{"compound": "monoclinic hafnium oxide", "space_group": "P21/c, No. 14", "system": "nearest-neighbor N_i–N_i pair", "method": "PBE0", "remark": "the host may rearrange around N_i–N_i(-4); N_i–N_i(-4) may not be converged", "(-2/-4) CTL above the VBM [eV]": 4.39}
{"compound": "rhombohedral ordered BaSe0.5S0.5", "space_group": "R-3m, No. 166", "system": "K_Ba defect", "method": "r²SCAN+rVV10 with HSE06 band edges", "remark": "further charges may be stable", "(0/-1) CTL above the VBM [eV]": 0.44, "(0/-1) CTL below the CBM [eV]": 2.46}
{"compound": "triclinic CaMgP2O7 (calcium magnesium pyrophosphate)", "space_group": "P-1, No. 2", "system": "Cl_O defect, 2i position, fractional coordinates 0.37, 0.1, 0.66", "method": "HSE", "(+1/-1) CTL above the VBM [eV]": 4.53, "(+1/-1) CTL below the CBM [eV]": 2.68}
{"compound": "monoclinic Ge3SeS2", "space_group": "P21/m, No. 11", "system": "V_Ge defect, Wyck. 2e, frac. coords [0.26, 0.25, 0.49]", "method": "r²SCAN+rVV10 with HSE06 band edges", "(0/-1) CTL above the VBM [eV]": 0.02, "(0/-1) CTL below the CBM [eV]": 0.88, "(-1/-2) CTL above the VBM [eV]": 0.07, "(-1/-2) CTL below the CBM [eV]": 0.83}
{"compound": "monoclinic Bi2PdZrO6", "space_group": "C2, No. 5", "system": "Pd_Bi defect", "method": "HSE", "(0/-1) CTL above the VBM [eV]": 0.26, "(0/-1) CTL below the CBM [eV]": 2.35, "(-1/-2) CTL above the VBM [eV]": 0.92, "(-1/-2) CTL below the CBM [eV]": 1.70, "(-2/-3) CTL above the VBM [eV]": 2.44, "(-2/-3) CTL below the CBM [eV]": 0.18}
{"compound": "GaAlF6", "space_group": "R-3", "system": "Si on Al's site", "method": "HSE", "remark": "further charges may be stable", "(+1/0) CTL above the VBM [eV]": 8.32, "(+1/0) CTL below the CBM [eV]": 0.60}
{"compound": "zinc-blende beryllium telluride", "system": "N_Te defect", "method": "HSE", "(0/-1) CTL above the VBM [eV]": 0.13, "(0/-1) CTL below the CBM [eV]": 2.57}
{"compound": "hexagonal antiperovskite Ba3SbN", "system": "Sb_N defect", "method": "HSE", "(+2/0) CTL above the VBM [eV]": 0.79, "(+2/0) CTL below the CBM [eV]": 0.64}